Computed values

We ran HISS on a near-interface Si dangling bond with three C neighbours in SiO2 on the polar 4H-SiC surfaces (0.8 Å into the 4H-SiC from interface 1, the Si face, (0001), of 4H-SiC against SiO2, total charge 0, reaction: Si-H + NH3 → Si-NH2 + H2) (remark: one path at one site in one model; the bonds that change differ from those named; not checked against measurements) and found that its EIS − [E(neutral passivated site) + E(NH3, gas)] is 0.44 eV and its final-state energy relative to the isolated neutral passivated site and gas-phase NH3 is 0.67 eV.